Simulation summary

the reaction Pt(CH2)(CH3)(cod)* → Pt(CH3)(cod)* + CH2* on Pt(111) (cod: 1,5-cyclooctadiene) was studied in rev-vdW-DF2 (remark: this method missed its lab check; an adsorbate's ring lies on the surface, and has nearly left its metal), where its forward barrier E_a,fwd, referenced to the adsorbed reactant equals 0.37 eV.